crystal & case & functional & remark & result \\
\hline
Si(100)-(2×1), with one H on each dimer atom & etch step (*Si)2(*SiH)SiF + HF(g) + NH3(g) → (*Si)2SiF2 + *SiH2 + NH3(g) (HF breaking the Si-Si dimer bond, with NH3 as the proton's relay), 1.18 nm² cell & ωB97M-V//r2SCAN+rVV10 & not checked against measurements & co-adsorption energy of both molecules before reaction (negative if bound) -0.93 eV; overall reaction energy, separated reactants to separated products -1.64 eV; energy change from the separated reactants to the products as adsorbed, desorption not included -1.86 eV; E$_{des}$ of the gaseous product 0.22 eV \\
α-cristobalite SiO2(101) with 4.9 single silanols per nm² & etch step (*O)3Si(SH) + HF(g) + H2O(g) → (*O)3SiF + H2O(g) + H2S(g) (HF replacing SH, with H2O as the proton's relay), 1.63 nm² cell & HSE06-D3(BJ)//r2SCAN+rVV10 & not checked against measurements & co-adsorption energy of the two reactant molecules (negative if bound) -1.25 eV; overall reaction energy (isolated reactants to isolated products) -0.63 eV; energy of the separated products relative to the separated reactants for the best site found -0.68 eV; energy of reaction from infinitely separated reactants to surface-bound products prior to desorption -1.56 eV; E$_{des}$ (both gaseous products together) 0.93 eV \\